Simulation summary

crystal; symmetry; case; theory; remark; result
MgGaAlSe2STe; P1; -; HSE06; -; B0 37 GPa
σ-nickel diphosphate (0 1 0) surface; P2₁/c, no. 14; film thickness 14.7 Å; BEEF-vdW; not the ground state; largest atomic spin magnetic moment 1.655 Bohr magnetons
intermetallic Pt₅Ag; P4/mmm, no. 123; neutral platinum vacancy (site 1 of 3), 24-atom simulation cell; MS0; -; density of states N(E) averaged over approximately EF ± 0.4 eV 1.046 states/eV per atom
indium ruthenium cobalt carbide (InRuCo₂C); Cmmm, no. 65; -; HISS; -; calculated E_gap 0.00 eV
Pd9CuBi2; P4/mmm; neutral Bi vacancy, 24-atom cell; r2SCAN; -; density of states N(E) averaged over approximately EF ± 0.4 eV 0.824 states/eV per atom
InNbO4; P2/c; Zn substituting for Nb, 1 in 4; AM05; doubtful: it includes the strain energy of another functional's geometry; substitutional energy 10.33 eV
ordered CoGa₀.₅Al₀.₅ (1 1 0) surface; Fm3̄m, no. 225; film thickness 10.0 Å; HSE06; doubtful: it includes the strain energy of another functional's geometry; surface formation energy 2.16 J/m²
ordered PbSnSe₀.₅STe₀.₅; Amm2, no. 38; -; r2SCAN+rVV10; -; average Se nearest-neighbor distance 2.862 angstrom